formula & space group & system & method & remark & A$_{iso}$(⁹³Nb) [MHz] \\
\hline
monoclinic HfO$_2$ & P2$_1$/c, monoclinic & Si–Nb complex (Si$_{Hf}$–Nb$_{Hf}$), charge 0, spin 1/2, about C1 symmetry, nucleus: Nb with 7 O at 2.01 to 2.27 Å, part of the defect and with the most spin & PBEsol on HSE06 geometries & transition-metal guests' couplings missed their lab check; much of the isotropic part may be the PAW potential's error; the PAW potential put a test molecule's isotropic part far off; the orbital term is left out, and may be large & -141 \\
monoclinic ZrO2 & P21/c & Nb on Zr's site next to Sr on Zr's site, charge -2, spin 1/2, about C1 symmetry, nucleus: Nb with 7 O at 1.94 to 2.29 Å, part of the defect and with the most spin & DD-PBE0 on HSE06 geometries & transition-metal guests' couplings missed their lab check; much of the isotropic part may be the PAW potential's error; the PAW potential put a test molecule's isotropic part far off; the orbital term is left out, and may be large & -242 \\
wurtzite GaN & P63mc & Nb on Ga's site, charge 0, spin 1, about C3v symmetry, nucleus: Nb with 4 N at 2.06 to 2.16 Å, part of the defect and with the most spin & PBEsol on HSE06 geometries & transition-metal guests' couplings missed their lab check; much of the isotropic part may be the PAW potential's error; the PAW potential put a test molecule's isotropic part far off; the orbital term is left out, and may be large & -86.8 \\
diamond (C) & - & Nb at a substitutional site (Nb$_{C}$), charge -1, spin 1, about Td symmetry, nucleus: Nb with 12 C at 1.90 to 2.59 Å, part of the defect and with the most spin & PBEsol on HSE06 geometries & transition-metal guests' couplings missed their lab check; much of the isotropic part may be the PAW potential's error; the PAW potential put a test molecule's isotropic part far off; the orbital term is left out, and may be large & -38.2 \\